Calculated properties

DFT-PBEsol run on NbIr3 in Pm-3m, no. 221 finished: formation energy from the elements = -0.63 eV/atom
DFT-PBEsol run on Ni2AgGe in Fm-3m, no. 225 finished: lowest optical phonon frequency at Γ (imaginary shown as negative) = 157.5 cm⁻¹
DFT-PBEsol run on BeCdSSe in P3m1, no. 156, -0.75% biaxial strain in the (0001) plane finished: longitudinal sound speed in the polycrystalline material = 4.587 km s⁻¹, transverse sound velocity vt of the polycrystalline aggregate = 2.349 km s⁻¹, θD from elastic constants = 287.1 K
PBE+rVV10L run on VCoSi in F-43m, no. 216 finished: theoretical direct band gap = 1.035 eV
r2SCAN+rVV10 run on rock-salt CaS in Fm-3m, no. 225, -2% uniaxial strain along [001] finished: hole effective mass (harmonic mean over directions) = 0.509 mₑ, elastic strain energy = 4.114 meV/atom, uniaxial normal stress (compression negative) = -3.120 GPa
DFT-r2SCAN run on BaGe in Cmcm, no. 63, on the lattice of BaSi finished: electronic density of states near the Fermi level (within about 0.2 eV) = 0.288 states/eV per atom
DFT-PBE run on Al3Ag in P4/mmm finished: electronic density of states near the Fermi level (within about 0.2 eV) = 0.320 states/eV per atom, ⟨vF⟩ = 10.95 10⁵ m/s
PET-OMAD-S (machine-learned potential) run on TaMo3 in Cmmm, no. 65 finished: B0 = 239 GPa